{"formula": "tin lead germanide (SnPbGe2)", "sg": "Pmm2", "case": "under biaxial strain of -1.6% in the (100) plane", "xc": "PBE", "computed band-gap energy [eV]": 0.00}
{"formula": "gallium aluminum phosphide (GaAl2P3)", "sg": "Cm", "case": "[001] axis strained uniaxially by +4.5%", "xc": "PBE0@PBE", "computed band-gap energy [eV]": 2.80}
{"formula": "Al6N5P", "sg": "Cm", "case": "-3% biaxial (001) strain at constant perpendicular cell length", "xc": "HSE06@PBE", "computed band-gap energy [eV]": 1.43}
{"formula": "K4SbVO6", "sg": "P3", "xc": "r2SCAN", "computed band-gap energy [eV]": 2.26}
{"formula": "titanium iridium niobium oxide (TiIr2NbO8)", "sg": "Imm2", "xc": "LDA", "computed band-gap energy [eV]": 0.00}
{"formula": "Sn2Ge2SSe2Te", "sg": "Pm", "case": "external pressure of 4.5 GPa", "xc": "HSE06@PBE", "remark": "doubtful: the step to a band edge, which was taken from another method's bands, may not hold here", "computed band-gap energy [eV]": 0.37}
{"formula": "Sn3Se5Te", "case": "sheet", "xc": "r2SCAN", "computed band-gap energy [eV]": 0.41}
{"formula": "Pb4Cd4S7Se", "sg": "Cm", "xc": "HSE06@PBE", "computed band-gap energy [eV]": 1.90}